According to DFT-r2SCAN, B2 InY (Pm-3m) (remark: without LO-TO splitting) has a highest optical phonon frequency at Γ of 130 1/cm. At the r²SCAN+U level, MnInF3 (Ama2) (remark: has imaginary modes; without LO-TO splitting) shows a highest optical phonon frequency at Γ of 454 1/cm. At the r²SCAN+rVV10 level, Cs3Ba2USe6 (C2/m) (remark: without LO-TO splitting) shows a highest optical phonon frequency at Γ of 180 1/cm. At the DFT-r2SCAN level, Sr2Ca2P2O (I4/mmm) (remark: without LO-TO splitting) shows a highest optical phonon frequency at Γ of 412 1/cm. According to DFT-r2SCAN, tetragonal ordered Mg₀.₇₅Cd₀.₁₂₅Zn₀.₁₂₅O (P4/mmm) (remark: without LO-TO splitting) has a highest optical phonon frequency at Γ of 632 1/cm. According to DFT-r2SCAN, trigonal Nb₂SnBa₃O₉ (P-3m1) (remark: has imaginary modes; without LO-TO splitting) has a highest optical phonon frequency at Γ of 757 1/cm. At the DFT-r2SCAN level, monoclinic Zn₂SiF₈ (C2/m) (remark: without LO-TO splitting) shows a highest optical phonon frequency at Γ of 718 1/cm. According to DFT-r2SCAN, orthorhombic Sr₃LiAs₂H (Pnma) (remark: without LO-TO splitting) has a highest optical phonon frequency at Γ of 918 1/cm. According to r²SCAN+rVV10, cubic PrNaTe₂ (Fd-3m) (remark: without LO-TO splitting) has a highest optical phonon frequency at Γ of 165 1/cm. According to DFT-r2SCAN, Nb3Si2 (P4/mbm) (remark: without LO-TO splitting) has a highest optical phonon frequency at Γ of 472 1/cm. According to r²SCAN+rVV10, C12H16CoN2O8 (Imm2) (remark: without LO-TO splitting) has a highest optical phonon frequency at Γ of 3380 1/cm. At the DFT-r2SCAN level, Ba3Sb2O8 (R-3m) (remark: has imaginary modes; without LO-TO splitting) shows a highest optical phonon frequency at Γ of 772 1/cm.